{"formula": "a-In–Ga–Zn–O with cation ratio In:Ga:Zn = 2:1:3", "case": "O atom (bonded to 3 In and 1 Zn; 2.84 Å from the defect) at an O vacancy holding one H (charge -1; as H on metal; the missing O was bonded to 2 In and 2 Zn; nearest metals In at 2.2 Å, In at 2.3 Å, Zn at 2.4 Å, Ga at 2.9 Å and Zn at 3.0 Å)", "xc": "LAK on r2SCAN geometries", "remark": "such values missed their lab check; a learned potential made the glass; it may ionize in a larger cell; metals trap two of the electrons, and in HSE06 such forms are almost never as stable as charge +1", "quadrupole coupling C_Q of ¹⁷O [MHz]": -2.02}
{"formula": "a-In-Ga-O (cation ratio In:Ga = 1:5)", "case": "O atom (bonded to 1 In and 2 Ga; 2.16 Å from the defect) at interstitial H (charge -1; as H on metal; nearest metals Ga at 1.5 Å, Ga at 2.2 Å, Ga at 2.6 Å, Ga at 3.2 Å and Ga at 3.3 Å)", "xc": "LAK on r2SCAN geometries", "remark": "such values missed their lab check; a learned potential made the glass; usually not the lowest form at this charge", "quadrupole coupling C_Q of ¹⁷O [MHz]": 5.57}
{"formula": "a-Ga-Zn-O (cation ratio Ga:Zn = 2:1)", "case": "O atom (bonded to 3 Ga and 1 Zn at 1.89 to 2.08 Å), undefected host, quenched structure no. 5", "xc": "LAK on r2SCAN geometries", "remark": "such values missed their lab check; a learned potential made the glass", "quadrupole coupling C_Q of ¹⁷O [MHz]": -1.59}
{"formula": "a-Ga-Zn-O (cation ratio Ga:Zn = 5:1)", "case": "O atom (bonded to 3 Ga and 1 Zn; to 3 Ga without the defect; 2.86 Å from the defect) at an O vacancy holding two H (charge 0; as two H on metals; the missing O was bonded to 3 Ga; nearest metals Ga at 1.9 Å, Ga at 2.1 Å, Ga at 2.6 Å, Ga at 3.0 Å and Ga at 3.4 Å)", "xc": "r2SCAN meta-GGA", "remark": "such values missed their lab check; a learned potential made the glass", "quadrupole coupling C_Q of ¹⁷O [MHz]": -3.51, "field-gradient asymmetry η": 0.41}
{"formula": "a-In-Ga-O (cation ratio In:Ga = 2:1)", "case": "O atom (bonded to 1 In and 2 Ga; 2.93 Å from the defect) at an O vacancy with one H 4.4 Å away (charge +1; as H on metal; the missing O was bonded to 1 In and 2 Ga; the metals nearest to the vacant site are Ga at 2.1 Å, Ga at 2.5 Å, In at 2.7 Å, In at 3.1 Å and Ga at 3.2 Å)", "xc": "r2SCAN meta-GGA", "remark": "such values missed their lab check; a learned potential made the glass", "quadrupole coupling C_Q of ¹⁷O [MHz]": 6.91, "field-gradient asymmetry η": 0.15}
{"formula": "a-Ga-Zn-O (cation ratio Ga:Zn = 1:1)", "case": "O atom (bonded to 2 Ga and 1 Zn; 3.13 Å from the defect) at an O vacancy with one H 2.2 Å away (charge -1; as H on metal; the missing O was bonded to 1 Ga and 3 Zn; the metals nearest to the vacant site are Zn at 1.5 Å, Zn at 1.9 Å, Zn at 2.1 Å, Ga at 2.3 Å and Ga at 3.4 Å)", "xc": "r2SCAN meta-GGA", "remark": "such values missed their lab check; a learned potential made the glass; the structure isn't a minimum in HSE06; metals trap two of the electrons", "quadrupole coupling C_Q of ¹⁷O [MHz]": 4.89, "field-gradient asymmetry η": 0.59}
{"formula": "a-In-Ga-O (cation ratio In:Ga = 1:2)", "case": "O atom (bonded to 3 In and 1 Ga; 2.74 Å from the defect) at an O vacancy (charge 0; the missing O was bonded to 2 In and 2 Ga; nearest metals Ga at 1.5 Å, In at 1.8 Å, In at 2.2 Å, Ga at 2.5 Å and Ga at 3.7 Å)", "xc": "r2SCAN meta-GGA", "remark": "such values missed their lab check; a learned potential made the glass", "quadrupole coupling C_Q of ¹⁷O [MHz]": 4.05, "field-gradient asymmetry η": 0.41}
{"formula": "a-In–Ga–Zn–O with cation ratio In:Ga:Zn = 1:4:1", "case": "O atom (bonded to 2 Ga and 1 Zn; 2.54 Å from the defect) at an O vacancy holding one H (charge -1; as H on metal; the missing O was bonded to 2 Ga and 1 Zn; nearest metals Ga at 1.3 Å, Ga at 1.7 Å, Zn at 2.1 Å, Ga at 3.0 Å and Ga at 3.5 Å)", "xc": "r2SCAN meta-GGA", "remark": "such values missed their lab check; a learned potential made the glass; metals trap two of the electrons, and in HSE06 such forms are almost never as stable as charge +1; the sign means little, as η is near 1", "quadrupole coupling C_Q of ¹⁷O [MHz]": 5.32, "field-gradient asymmetry η": 0.95}
{"formula": "a-In-Zn-O (cation ratio In:Zn = 2:1)", "case": "O atom (bonded to 1 In and 3 Zn; 3.36 Å from the defect) at interstitial H (charge +1; as a hydroxyl; nearest metals Zn at 2.4 Å, Zn at 2.5 Å, Zn at 2.5 Å, In at 2.8 Å and Zn at 2.9 Å)", "xc": "LAK on r2SCAN geometries", "remark": "such values missed their lab check; a learned potential made the glass", "quadrupole coupling C_Q of ¹⁷O [MHz]": -1.40}
{"formula": "Ga2O3 in the amorphous phase", "case": "O atom (bonded to 3 Ga; 2.47 Å from the defect) at interstitial H (charge -1; as a hydroxyl; nearest metals Ga at 2.4 Å, Ga at 2.4 Å, Ga at 2.6 Å, Ga at 2.6 Å and Ga at 2.6 Å)", "xc": "r2SCAN meta-GGA", "remark": "such values missed their lab check; a learned potential made the glass; metals trap two of the electrons; includes a lasting rearrangement of the glass", "quadrupole coupling C_Q of ¹⁷O [MHz]": 6.44, "field-gradient asymmetry η": 0.21}